Si on Hf's site near the interface of monoclinic HfO2(001) on amorphous SiO2 (m-HfO2, 0.4 Å from interface 2, 7×O coordination) was studied in HISS (remark: one site in one model; involves a charge at which the stack's own anions bond to each other; the same calculation in HSE06 missed its lab check), where its trap level Et(+2/0) above EV of monoclinic HfO2 equals 1.82 eV.